In2Ga3As4Sb [R3m], on the lattice of In2Ga3P4Sb by PBEsol (remark: without LO-TO splitting) -> top zone-centre optical mode 284 cm^-1
tetragonal CoPdZn2N [#123] by MACE-MPA-0 (machine-learned potential) -> E_f 0.03 eV/atom
tetragonal SnGe4C [#119], under 3 GPa by LDA -> mean atomic volume 18.9 Å³ per atom
hexagonal NbRuZn [#194] by MACE-MPA-0 (machine-learned potential) -> lowest optical phonon frequency at Γ (imaginary shown as negative) -79.09 cm^-1